Computed values

SnGe in P6₃mc
functional: DFT-PBE
remark: doubtful: it includes the strain energy of another functional's geometry
total energy with respect to the I-4m2 structure: -122.5 meV atom⁻¹

HfVO₄ in Pmn2₁
functional: DFT-PBE
remark: doubtful: it includes the strain energy of another functional's geometry
total energy with respect to the I-4m2 structure: -7.45 meV atom⁻¹

low quartz (silicon dioxide)
functional: PBE+D3(BJ)
remark: doubtful: it includes the strain energy of another functional's geometry
total energy with respect to the I-4m2 structure: -91.79 meV atom⁻¹

SnSi₂ in Fm-3m
functional: rev-vdW-DF2
remark: doubtful: it includes the strain energy of another functional's geometry
total energy with respect to the I-4m2 structure: 587.2 meV atom⁻¹